| crystal | symmetry | case | measured | theory | remark | result |
|---|---|---|---|---|---|---|
| AgCrO3F | C2/m | - | - | DD-RSH-CAM | - | calculated largest eigenvalue gap in the neighborhood of the Fermi level 4.098 eV; calculated E_LUMO − E_HOMO 4.098 eV |
| Pb7S2Se5 | C2/m | neutral Se vacancy (V_Se) (site 1 of 3), 42-atom host supercell | - | HSE06 | - | calculated largest eigenvalue gap in the neighborhood of the Fermi level 0.537 eV; calculated E_LUMO − E_HOMO 0.537 eV |
| Cd3SeTe2 | Cc | As on the Se site (As_Se), 1 out of 6 | - | HSE06 | - | calculated largest eigenvalue gap in the neighborhood of the Fermi level 1.246 eV; calculated E_LUMO − E_HOMO 0.000 eV |
| Mn3WO6 | R3 | neutral Mn vacancy (V_Mn) (site 1 of 3), 40-atom host supercell | - | DD-RSH-CAM | - | calculated largest eigenvalue gap in the neighborhood of the Fermi level 2.988 eV; calculated E_LUMO − E_HOMO 2.988 eV; net μ_spin per cell 23 μ_B; maximum atom-resolved spin moment 4.503 μ_B |
| ZnGePAs | I212121 | Si substituting for P, 1 in 8 | - | LDA | - | calculated largest eigenvalue gap in the neighborhood of the Fermi level 0.505 eV; calculated E_LUMO − E_HOMO 0.000 eV |
| In3AlAs3Sb | Pmm2 | - | - | r²SCANh | - | calculated largest eigenvalue gap in the neighborhood of the Fermi level 0.828 eV; calculated E_LUMO − E_HOMO 0.828 eV |
| WO3 | P-42_1m | Au on the W site (Au_W), 1 out of 8 | WO3 (P21/c): band gap = 2.8 eV (n-type) | DD-r²SCANH | doubtful | calculated largest eigenvalue gap in the neighborhood of the Fermi level 1.407 eV; net μ_spin per cell 0.500 μ_B; maximum atom-resolved spin moment 0.104 μ_B |
| CsGeBiBr6 | P312 | S on the Br site (S_Br), 1 out of 18 | - | LDA | - | calculated largest eigenvalue gap in the neighborhood of the Fermi level 1.916 eV; calculated E_LUMO − E_HOMO 0.294 eV |
| Ge5C | P-3m1 | Si on the Ge site (Si_Ge) (site 4 of 5), 1 out of 40 | - | Hartree-Fock | doubtful | calculated largest eigenvalue gap in the neighborhood of the Fermi level 3.436 eV; calculated E_LUMO − E_HOMO 3.436 eV |
| Al2PAs | P-4m2 | neutral As vacancy (V_As), 32-atom host supercell | - | HSE06 | - | calculated largest eigenvalue gap in the neighborhood of the Fermi level 0.571 eV; calculated E_LUMO − E_HOMO 0.328 eV; net μ_spin per cell 0.999 μ_B; maximum atom-resolved spin moment 0.042 μ_B |
| CsGaSe2 | C2/c | - | - | HISS+SOC | - | calculated largest eigenvalue gap in the neighborhood of the Fermi level 3.958 eV; calculated E_LUMO − E_HOMO 3.958 eV |
| Rb2MoOBr5 | I4mm | - | - | HSE06 | - | calculated largest eigenvalue gap in the neighborhood of the Fermi level 2.453 eV; calculated E_LUMO − E_HOMO 2.453 eV; maximum atom-resolved spin moment 0.482 μ_B |